## gaseous IrF2⁻, triplet, anion of: iridium difluoride
ωB97M-V//ωB97X-D3(BJ) results
remark: the singlet is spin-contaminated, so the true gap is probably about twice this
relative electronic energy of the singlet (triplet = 0): 0.41 eV

## amorphous In-Zn oxide (In:Zn = 1:2), O atom (bonded to 1 In and 3 Zn; 3.22 Å from the defect) at interstitial H (charge -1; as a hydroxyl; nearest metals Zn at 2.5 Å, Zn at 2.5 Å, In at 2.5 Å, Zn at 2.6 Å and Zn at 2.8 Å)
r²SCAN results
remark: such values missed their lab check; a learned potential made the glass; metals trap two of the electrons, and in HSE06 such forms are almost never as stable as charge +1
¹⁷O C_Q: -1.60 MHz
asymmetry parameter η of the electric field gradient tensor: 0.81

## cubic wolfram in Im-3m, #229, Pt_W at the 1/2⟨111⟩ edge dislocation, dislocation with b = 1/2⟨111⟩ lying along ⟨112⟩ in the (110) slip plane, defect–image distance 7.7 Å along the line
r2SCAN on PBEsol geometries results
remark: this method missed its lab check
binding energy to the dislocation (positive = attractive): 1.60 eV

## single missing O atom in a stack of amorphous ZrO2 between two Pt(111) electrodes, in the a-ZrO2 dielectric, 7.7 Å from the terminating plane of the electrode at interface 1, first shell of 4 Zr, density per area 9.9×10¹³ cm⁻²
r²SCAN results
remark: one site in one model; the defect moves or rebonds away from this site; includes another atom's leaving its site
charge state q(EF = EF,electrode): 2 e
number of electrons the electrode gains from the defect, from Bader analysis: 0.73
shortest Zr···Zr distance across the vacancy site: 3.30 Å

## cubic cobalt disilicide in Fm-3m, #225, interstitial Hf
RPBE results
remark: not checked against measurements
relative formation energy of Hf (most stable site = 0) under extreme Co-rich conditions, at which a native defect forms at no energy cost: 0.14 eV
relative formation energy of Hf (most stable site = 0) under extreme Si-rich conditions, at which a native defect forms at no energy cost: 0.00 eV
defect formation energy relative to the lowest-energy Hf site, with chemical potentials halfway between their extremes: 0.00 eV

## gas-phase OH⁺ formation via e⁻ + ZrF(OH)2 → ZrF(OH) + OH⁺ + 2e⁻
CCSD(T)//ωB97X-D3(BJ) results
remark: not checked against measurements; a ground state's spin is unsure
minimum energy thermochemically required for the reaction at 0 K: 18.73 eV

## antipolar Pbca ZrO2 co-doped with 12.5% La and 6.25% Ce on the cation sublattice and charge-compensated by 3.12% vacancies on the O sublattice, fully relaxed, single Zr26La4Ce2O62 SQS
LDA results
remark: not checked against measurements; the antipolar phase is strongly distorted
min(apc, bpc, cpc): 5.119 Å
bpc (apc ≤ bpc ≤ cpc): 5.142 Å
longest pseudocubic lattice parameter: 5.227 Å

## Y-doped rutile TiO2 with 2 Y replacing Ti and 1 O vacancy per 8 formula units, lowest arrangement found, (110) film clamped to the lattice of SnO2, space group Imm2, the ideal rutile cell's axes a ≤ b
PBEsol on r2SCAN+rVV10 geometries results
remark: not checked against measurements; for one orientation of the dopants
mean Z*aa(Ti): 5.17 e
avg. Ti Born effective charge (BEC, bb component): 5.17 e
average Born effective charge of Ti along the c axis: 5.91 e
mean Z*aa(Y): 4.10 e
avg. Y Born effective charge (BEC, bb component): 4.10 e
average Born effective charge of Y along the c axis: 4.69 e

## amorphous In-Ga-Zn oxide (In:Ga:Zn = 1:1:2), O atom (bonded to 1 In and 2 Zn; 3.54 Å from the defect) at interstitial H (charge +1; as a hydroxyl; nearest metals Zn at 2.5 Å, Zn at 2.6 Å, In at 2.8 Å, Zn at 2.8 Å and Zn at 2.9 Å)
r²SCAN results
remark: not checked against measurements; a learned potential made the glass; without the cell's charged background, about 0.2 eV higher per unit of positive charge; with the core hole its sign may differ
O 1s BE shift (initial state only) vs. mean O BE of the defect-free film: -0.50 eV
O 1s binding energy shift in the initial-state approximation, relative to the same atom without the defect: 0.18 eV

## Ta monomer on the bare TiN(111) surface with Ti termination
rev-vdW-DF2 results
remark: the same calculation in r2SCAN+rVV10 missed its lab check on barriers
ΔE_hop, easy direction: 0.217 eV

## clean molybdenum (110) surface, full inhibitor layer of trichloro(propyl)silane (bound by Si(nPr)Cl3 → SiC3H7* + 3 Cl*), in-plane cell area 1.54 nm², areal density of 2.0 molecules/nm²
rev-vdW-DF2//r2SCAN+rVV10 results
remark: r2SCAN+rVV10 missed its lab check on layers' densities and losses; the first product reacted further
mean reaction energy per molecule: -5.10 eV
reaction energy of re-inserting the least stable molecule into the layer: -4.54 eV

## wurtzite GaN doped with 8.33% Sc on the cation sites, (0001) epitaxial film, biaxial strain of -1%, alloy modelled by one Ga44Sc4N48 SQS, spatially uniform P reversal passing through hexagonal BN-like layers
LDA results
remark: the same calculation in r2SCAN+rVV10 missed its lab check; real films switch at far lower fields
intrinsic coercive field from max. dE/dP along the path, forward switching: 44.7 MV/cm
ideal coercive field from the steepest point of the switching energy profile, backward: 44.9 MV/cm